DFT results

With r2SCAN, we obtain for the (11$\bar{2}$0) surface plane of ordered Sc$_{0.5}$In$_{0.25}$Al$_{0.25}$N in R$\bar{3}$m (thickness t = 4.7 Å) a surface energy of 2.64 J/m2.
Calculations on the (10$\bar{1}$0) surface plane of TiMoN$_2$ in P$\bar{3}$m1 (thickness t = 4.9 Å) with PBEsol yield a surface energy of 2.13 J/m2.
Calculations on the (100) surface plane of PdSeS in Pca2$_1$ (thickness t = 11.7 Å) with PET-MAD-S 1.6 (machine-learned potential) yield a surface energy of 0.71 J/m2.
Calculations on the (001) surface plane of CoAl$_4$ in I4/m (thickness t = 5.7 Å) with optB88-vdW (remark: doubtful: it includes the strain energy of another functional's geometry) yield a surface energy of 1.26 J/m2.
With PBEsol, we obtain for the (001) surface plane of Ta$_2$NbGe$_3$Si$_3$ in C2 (thickness t = 13.3 Å) a surface energy of 2.29 J/m2.
Calculations on the (110) surface plane of Ni$_3$Sn$_4$ in C2/m (thickness t = 3.9 Å) with optB88-vdW (remark: doubtful: it includes the strain energy of another functional's geometry) yield a surface energy of 1.19 J/m2.
Calculations on the (001) surface plane of titanium nitride (thickness t = 16.8 Å) with PBE (remark: doubtful: it includes the strain energy of another functional's geometry) yield a surface energy of 1.11 J/m2.
Calculations on the (110) surface plane of aluminum antimonide (thickness t = 13.1 Å) with PBEsol+D3 yield a surface energy of 0.77 J/m2.
Calculations on the (100) surface plane of Ni$_2$MnGa in I4/mmm (thickness t = 7.6 Å) with PET-OMat-S (machine-learned potential) yield a surface energy of 1.79 J/m2.
Calculations on the (11-20) surface of Zr3NbC4 in R-3m (6.6 Å film) with SevenNet-0 (machine-learned potential) yield a surface energy of 2.92 J/m2.
Calculations on the (11$\bar{2}$0) surface plane of ZrTaC$_2$ in R$\bar{3}$m (thickness t = 8.0 Å) with PBEsol yield a surface energy of 3.51 J/m2.
Calculations on the (110) surface of chalcopyrite AgGaSe2 in I-42d (8.4 Å film) with TPSS (remark: doubtful: it includes the strain energy of another functional's geometry) yield a surface energy of 0.21 J/m2.
Calculations on the (001) surface of ReSTe in F-43m (15.3 Å film) with SCAN (remark: doubtful: it includes the strain energy of another functional's geometry) yield a surface energy of 0.61 J/m2.
With PBEsol, we obtain for the (001) surface of NaO3Cl in P21/m (6.2 Å film) a surface energy of 0.10 J/m2.
With r2SCAN+SOC, we obtain for the (101) surface plane of RbAu$_4$In$_2$ in I4/mcm (thickness t = 6.0 Å) (remark: doubtful: it includes the strain energy of another functional's geometry) a surface energy of 0.60 J/m2.
With SevenNet-l3i5 (machine-learned potential), we obtain for the (110) surface plane of cadmium oxide in F$\bar{4}$3m (thickness t = 7.2 Å) a surface energy of 0.71 J/m2. In the lab, CdO (Fm-3m) shows a mean surface energy of 0.5 J/m² (rough surface enthalpy from heat of dissolution of powder, heat of solution calorimetry).
With MACE-MPA-0 (machine-learned potential), we obtain for the (101) surface plane of Gd$_2$BiO$_2$ in I4/mmm (thickness t = 7.4 Å) a surface energy of 0.76 J/m2.
With LDA, we obtain for the (11$\bar{2}$0) surface plane of NiCu in P$\bar{6}$m2 (thickness t = 6.2 Å) (remark: doubtful: it includes the strain energy of another functional's geometry) a surface energy of 2.55 J/m2.
Calculations on the (001) surface plane of cadmium in I4/mmm (thickness t = 13.0 Å) with PET-OMAD-S (machine-learned potential) yield a surface energy of 0.90 J/m2. When Cd (phase not stated) is measured, the mean surface energy is 0.67 J/m² (573 K).
Calculations on the (100) surface plane of W$_5$Mo$_2$ in Fmmm (thickness t = 7.9 Å) with EAM (force field) yield a surface energy of 2.84 J/m2.
Calculations on the (11$\bar{2}$0) surface plane of GaAl$_2$P$_3$ in P3m1 (thickness t = 5.8 Å) with optB88-vdW (remark: doubtful: it includes the strain energy of another functional's geometry) yield a surface energy of 1.12 J/m2.
Calculations on the (010) surface of CaMgC4 in Cm (7.4 Å film) with PET-OMAD-S (machine-learned potential) yield a surface energy of 0.46 J/m2.
Calculations on the (110) surface plane of Ta$_2$VC$_3$ in I4/mmm (thickness t = 6.5 Å) with PBE (remark: doubtful: it includes the strain energy of another functional's geometry) yield a surface energy of 1.43 J/m2.
Calculations on the (11$\bar{2}$0) surface plane of barium disilicide in P6/mmm (thickness t = 4.1 Å) with PBEsol yield a surface energy of 0.69 J/m2.
With EAM (force field), we obtain for the (100) surface plane of ordered W$_{0.2}$Mo$_{0.8}$ in C2/m (thickness t = 19.4 Å) a surface energy of 2.45 J/m2.
Calculations on the (11$\bar{2}$0) surface plane of CuPt-type In$_{0.5}$Al$_{0.5}$P (thickness t = 4.0 Å) with PBEsol (remark: doubtful: it includes the strain energy of another functional's geometry) yield a surface energy of 0.65 J/m2.
Calculations on the (10$\bar{1}$0) surface plane of PdNi in P$\bar{3}$m1 (thickness t = 6.9 Å) with MEAM (force field) yield a surface energy of 1.28 J/m2.
Calculations on the (110) surface plane of gallium phosphide (thickness t = 5.8 Å) with PET-OMat-S+D3(BJ) (machine-learned potential) yield a surface energy of 1.06 J/m2. Measurements on the (110) surface of GaP (F-43m) find a surface energy of 0.94 J/m² ((110) face, fracture energy, fracture experiments).
Calculations on the (001) surface plane of B1 scandium nitride (thickness t = 18.1 Å) with rev-vdW-DF2 (remark: doubtful: it includes the strain energy of another functional's geometry) yield a surface energy of 1.50 J/m2.
With MACE-MPA-0 (machine-learned potential), we obtain for the (110) surface of CrCo in P4/mmm (8.6 Å film) a surface energy of 2.84 J/m2.
Calculations on the (110) surface of zinc-blende HgSe in F-43m (15.5 Å film) with PBEsol (remark: doubtful: it includes the strain energy of another functional's geometry) yield a surface energy of 0.20 J/m2.
With PBE, we obtain for the (11$\bar{2}$0) surface plane of Al$_2$CS in R3m (thickness t = 10.2 Å) (remark: doubtful: it includes the strain energy of another functional's geometry) a surface energy of 1.03 J/m2.